Simulation summary

V4O5F7 (P1, No. 1) by r2SCAN+U -> electron occupation of the 3d subshell per vanadium atom 2.9, VBM-referenced center of mass of the occupied V 3d partial DOS -3.82 eV, electron occupation of the 2p subshell per oxygen atom 4.6, VBM-referenced center of mass of the occupied O 2p partial DOS -3.50 eV, electron occupation of the 2p subshell per fluorine atom 5.6, VBM-referenced center of mass of the occupied F 2p partial DOS -4.90 eV
Cs2KInH6 (Fm-3m, No. 225) by r2SCAN meta-GGA -> electron occupation of the 5p subshell per cesium atom 6.0, VBM-referenced center of mass of the occupied Cs 5p partial DOS -8.15 eV, electron occupation of the 3p subshell per potassium atom 6.0, VBM-referenced center of mass of the occupied K 3p partial DOS -13.41 eV, electron occupation of the 5s subshell per indium atom 0.9, VBM-referenced center of mass of the occupied In 5s partial DOS -5.46 eV
C12H21NO2 (P-1, No. 2) by r2SCAN+rVV10 -> electron occupation of the 2p subshell per nitrogen atom 3.2, VBM-referenced center of mass of the occupied N 2p partial DOS -4.30 eV
Ba2MnS3F2 (Pnma, No. 62) by r2SCAN meta-GGA -> electron occupation of the 2p subshell per fluorine atom 5.8, VBM-referenced center of mass of the occupied F 2p partial DOS -4.47 eV
CsH3 (Cmcm, No. 63) by r2SCAN meta-GGA -> electron occupation of the 5p subshell per cesium atom 6.0, VBM-referenced center of mass of the occupied Cs 5p partial DOS -8.41 eV, electron occupation of the 1s subshell per hydrogen atom 1.2, VBM-referenced center of mass of the occupied H 1s partial DOS -3.98 eV
La4CoIn12 (Im-3m, No. 229) by r2SCAN meta-GGA -> electron occupation of the 5d subshell per lanthanum atom 2.5, mean energy of the filled lanthanum 5d states measured from the Fermi level -2.12 eV, electron occupation of the 4f subshell per lanthanum atom 0.1, mean energy of the filled lanthanum 4f states measured from the Fermi level -1.21 eV, electron occupation of the 3d subshell per cobalt atom 8.0, mean energy of the filled cobalt 3d states measured from the Fermi level -1.50 eV
CrMnRhZn (F-43m, No. 216) by r2SCAN meta-GGA -> electron occupation of the 3d subshell per zinc atom 10, mean energy of the filled zinc 3d states measured from the Fermi level -7.25 eV
Rb2KPaSe4 (P2/m, No. 10) by r2SCAN+rVV10 -> electron occupation of the 4p subshell per rubidium atom 6.0, VBM-referenced center of mass of the occupied Rb 4p partial DOS -10.70 eV, electron occupation of the 3p subshell per potassium atom 6.0, VBM-referenced center of mass of the occupied K 3p partial DOS -12.76 eV, electron occupation of the 6d subshell per protactinium atom 2.7, electron occupation of the 5f subshell per protactinium atom 1.7
Ta14Ni (P42/mnm) by r2SCAN meta-GGA -> electron occupation of the 5d subshell per tantalum atom 4.0, mean energy of the filled tantalum 5d states measured from the Fermi level -1.94 eV, electron occupation of the 3d subshell per nickel atom 8.7, mean energy of the filled nickel 3d states measured from the Fermi level -2.47 eV
TaMnFeGa (F-43m, No. 216) by r2SCAN meta-GGA -> electron occupation of the 5d subshell per tantalum atom 4.2, mean energy of the filled tantalum 5d states measured from the Fermi level -2.70 eV, electron occupation of the 3d subshell per manganese atom 5.7, mean energy of the filled manganese 3d states measured from the Fermi level -2.98 eV, electron occupation of the 3d subshell per iron atom 6.7, mean energy of the filled iron 3d states measured from the Fermi level -2.70 eV
Ca2Pd3AuSn4 (P-4m2) by r2SCAN meta-GGA -> electron occupation of the 5p subshell per tin atom 3.0, mean energy of the filled tin 5p states measured from the Fermi level -2.98 eV
LiSrRhH6 (F-43m, No. 216) by r2SCAN meta-GGA -> electron occupation of the 4d subshell per rhodium atom 8.4, VBM-referenced center of mass of the occupied Rh 4d partial DOS -0.92 eV, electron occupation of the 1s subshell per hydrogen atom 1.3, VBM-referenced center of mass of the occupied H 1s partial DOS -1.65 eV
Mg2Pb (Fm-3m) by r2SCAN meta-GGA -> electron occupation of the 6s subshell per lead atom 1.8, VBM-referenced center of mass of the occupied Pb 6s partial DOS -9.40 eV, electron occupation of the 6p subshell per lead atom 4.6, VBM-referenced center of mass of the occupied Pb 6p partial DOS -2.52 eV
Ca5Ag4Al (P4/mmm) by r2SCAN meta-GGA -> electron occupation of the 4d subshell per silver atom 9.9, mean energy of the filled silver 4d states measured from the Fermi level -4.99 eV, electron occupation of the 3p subshell per aluminum atom 3.0, mean energy of the filled aluminum 3p states measured from the Fermi level -1.37 eV
La2NiCu5 (Cmcm, No. 63) by r2SCAN meta-GGA -> electron occupation of the 3d subshell per copper atom 9.7, mean energy of the filled copper 3d states measured from the Fermi level -3.11 eV
C8H15AlN4O8P2 (P-1, No. 2) by r2SCAN+rVV10 -> electron occupation of the 3p subshell per aluminum atom 0.7, VBM-referenced center of mass of the occupied Al 3p partial DOS -5.42 eV, electron occupation of the 2p subshell per carbon atom 2.8, VBM-referenced center of mass of the occupied C 2p partial DOS -4.89 eV, electron occupation of the 3p subshell per phosphorus atom 1.1, VBM-referenced center of mass of the occupied P 3p partial DOS -5.65 eV
WMo (P4/nmm) by r2SCAN meta-GGA -> electron occupation of the 5d subshell per tungsten atom 4.9, mean energy of the filled tungsten 5d states measured from the Fermi level -3.17 eV, electron occupation of the 4d subshell per molybdenum atom 5.2, mean energy of the filled molybdenum 4d states measured from the Fermi level -3.05 eV
KLuTa6Cl18 (R3) by r2SCAN meta-GGA -> electron occupation of the 3p subshell per potassium atom 6.0, VBM-referenced center of mass of the occupied K 3p partial DOS -14.68 eV, electron occupation of the 5d subshell per lutetium atom 1.7, electron occupation of the 4f subshell per lutetium atom 14, VBM-referenced center of mass of the occupied Lu 4f partial DOS -5.54 eV, electron occupation of the 5d subshell per tantalum atom 3.5
Mg3Ru2Ga3 (P-62m) by r2SCAN meta-GGA -> electron occupation of the 4d subshell per ruthenium atom 7.7, mean energy of the filled ruthenium 4d states measured from the Fermi level -2.20 eV, electron occupation of the 4s subshell per gallium atom 1.3, mean energy of the filled gallium 4s states measured from the Fermi level -7.08 eV, electron occupation of the 4p subshell per gallium atom 2.6, mean energy of the filled gallium 4p states measured from the Fermi level -3.52 eV
CuAgZn3 (Pnma) by r2SCAN meta-GGA -> electron occupation of the 3d subshell per copper atom 9.8, mean energy of the filled copper 3d states measured from the Fermi level -3.39 eV, electron occupation of the 4d subshell per silver atom 9.8, mean energy of the filled silver 4d states measured from the Fermi level -5.75 eV, electron occupation of the 3d subshell per zinc atom 10, mean energy of the filled zinc 3d states measured from the Fermi level -7.90 eV
Ba2Mn2PuN6 (R-3m, No. 166) by r2SCAN meta-GGA -> electron occupation of the 5f subshell per plutonium atom 5.1, mean energy of the filled plutonium 5f states measured from the Fermi level -1.26 eV, electron occupation of the 2p subshell per nitrogen atom 4.0, mean energy of the filled nitrogen 2p states measured from the Fermi level -3.48 eV
RbTbCdTe3 (Cmcm, No. 63) by r2SCAN+rVV10 -> electron occupation of the 4p subshell per rubidium atom 6.0, VBM-referenced center of mass of the occupied Rb 4p partial DOS -11.20 eV, electron occupation of the 5d subshell per terbium atom 1.9, electron occupation of the 4d subshell per cadmium atom 10, VBM-referenced center of mass of the occupied Cd 4d partial DOS -8.57 eV, electron occupation of the 5s subshell per tellurium atom 1.8
CaIn6Bi (Cmmm, No. 65) by r2SCAN meta-GGA -> electron occupation of the 5s subshell per indium atom 1.4, mean energy of the filled indium 5s states measured from the Fermi level -4.73 eV, electron occupation of the 5p subshell per indium atom 1.8, mean energy of the filled indium 5p states measured from the Fermi level -3.12 eV, electron occupation of the 6s subshell per bismuth atom 1.7, mean energy of the filled bismuth 6s states measured from the Fermi level -10.81 eV
Ba2Rh2Ge (C2/c, No. 15) by r2SCAN meta-GGA -> electron occupation of the 4p subshell per germanium atom 3.1, mean energy of the filled germanium 4p states measured from the Fermi level -2.84 eV
ThMgSn (I4/mmm, No. 139) by r2SCAN meta-GGA -> electron occupation of the 6d subshell per thorium atom 3.1, mean energy of the filled thorium 6d states measured from the Fermi level -1.88 eV, electron occupation of the 5f subshell per thorium atom 0.4, mean energy of the filled thorium 5f states measured from the Fermi level -1.31 eV, electron occupation of the 5s subshell per tin atom 1.4, mean energy of the filled tin 5s states measured from the Fermi level -7.65 eV
Sc3Zr2Bi3 (P6_3/mcm, No. 193) by r2SCAN meta-GGA -> electron occupation of the 3d subshell per scandium atom 1.9, mean energy of the filled scandium 3d states measured from the Fermi level -1.50 eV, electron occupation of the 4d subshell per zirconium atom 3.3, mean energy of the filled zirconium 4d states measured from the Fermi level -1.83 eV, electron occupation of the 6s subshell per bismuth atom 1.6, mean energy of the filled bismuth 6s states measured from the Fermi level -11.80 eV
ScZr2 (C2/m, No. 12) by r2SCAN meta-GGA -> electron occupation of the 3d subshell per scandium atom 1.8, mean energy of the filled scandium 3d states measured from the Fermi level -0.93 eV, electron occupation of the 4d subshell per zirconium atom 3.1, mean energy of the filled zirconium 4d states measured from the Fermi level -1.27 eV
InNbSeS (P3m1, No. 156) by r2SCAN meta-GGA -> electron occupation of the 5s subshell per indium atom 1.3, mean energy of the filled indium 5s states measured from the Fermi level -4.63 eV, electron occupation of the 5p subshell per indium atom 1.6, electron occupation of the 4d subshell per niobium atom 4.2, mean energy of the filled niobium 4d states measured from the Fermi level -2.84 eV, electron occupation of the 4p subshell per selenium atom 4.3
Mn2SiO5 (Pnnm, No. 58) by r2SCAN+U -> electron occupation of the 3d subshell per manganese atom 4.9, VBM-referenced center of mass of the occupied Mn 3d partial DOS -3.70 eV, electron occupation of the 3p subshell per silicon atom 0.9, VBM-referenced center of mass of the occupied Si 3p partial DOS -5.08 eV, electron occupation of the 2p subshell per oxygen atom 5.1, VBM-referenced center of mass of the occupied O 2p partial DOS -3.74 eV
Sc2RuAg2 (I4/mmm) by r2SCAN meta-GGA -> electron occupation of the 3d subshell per scandium atom 1.8, mean energy of the filled scandium 3d states measured from the Fermi level -2.02 eV, electron occupation of the 4d subshell per ruthenium atom 7.5, mean energy of the filled ruthenium 4d states measured from the Fermi level -2.13 eV, electron occupation of the 4d subshell per silver atom 9.8, mean energy of the filled silver 4d states measured from the Fermi level -5.23 eV
C10H18F6N4Si (P21/c) by r2SCAN+rVV10 -> electron occupation of the 2p subshell per carbon atom 2.9, VBM-referenced center of mass of the occupied C 2p partial DOS -4.78 eV, electron occupation of the 2p subshell per fluorine atom 5.7, VBM-referenced center of mass of the occupied F 2p partial DOS -2.93 eV
Y3IrPt2In3 (P-62m, No. 189) by r2SCAN meta-GGA -> electron occupation of the 4d subshell per yttrium atom 2.0, mean energy of the filled yttrium 4d states measured from the Fermi level -2.61 eV, electron occupation of the 5d subshell per iridium atom 8.1, mean energy of the filled iridium 5d states measured from the Fermi level -2.36 eV, electron occupation of the 5d subshell per platinum atom 9.0, mean energy of the filled platinum 5d states measured from the Fermi level -3.39 eV